DFT results

With transition-state theory on r2SCAN on r2SCAN+rVV10 geometries, we obtain for one He atom in non-crystalline SiOₓ of composition x = 1.5 (Si44O66 cell) (remark: not checked against measurements; the glass is a bond-switching model; uncertain by an order of magnitude or more; a real film may be far more permeable) a lg P at 25 °C (permeability P in mol/(m·s·Pa), dilute permeant, median over 5 cells) of -17.2, a lg P at 200 °C (permeability P in mol/(m·s·Pa), dilute permeant, median over 5 cells) of -15.7, a lg P at 400 °C (permeability P in mol/(m·s·Pa), dilute permeant, median over 5 cells) of -14.9 and a lg P at 900 °C (permeability P in mol/(m·s·Pa), dilute permeant, median over 5 cells) of -14.1.